zinc blende SiGe; LDA; shear modulus (VRH average): 62.12 GPa; E_Hill: 150.1 GPa; C11: 148.3 GPa; C12: 54.64 GPa; C44: 75.07 GPa; Poisson's ratio from the Hill-averaged bulk and shear moduli: 0.208
ZrTi7N4 (No. 38); PBEsol+SOC; density of electronic states g(E) within roughly 0.4 eV on either side of the Fermi level: 0.533 states/eV per atom
Si2GeN4(010) surface (No. 11), thickness t = 5.9 Å; PBEsol; valence band maximum below the vacuum level: 6.23 eV
willemite-II Si3N4 (No. 220), C_N, 6.25% C-doped; PBEsol; net spin magnetization integrated over the cell: 1 Bohr magnetons; maximum local spin moment: 0.218 Bohr magnetons
TiMoS4 (No. 187), Vac_Mo⁰, 24-atom simulation cell; PBE+D3(BJ); average displacement of first-nearest-neighbor atoms away from the defect site: 0.036 angstrom; largest host-atom relaxation distance: 0.057 angstrom
In5PAs4(11-20) surface (No. 160), thickness t = 8.6 Å; WC; valence band maximum below the vacuum level: 4.95 eV
Cd4ZnS3Se2 (Cm), Cl substituting for S (site 1 of 3), 1 in 9; MACE-MPA-0 (machine-learned potential); ΔE_sub: -0.05 eV
Ge2N2O(110) surface (No. 36), thickness t = 14.8 Å; PBE0@PBE; calculated lowest direct band-gap energy E_dir: 4.475 eV